{"formula": "TaNbN", "sg": "Cm", "case": "neutral Ta_i, 27-atom simulation cell", "xc": "GGA-PBE", "maximum atomic displacement in the host lattice [Å]": 0.622}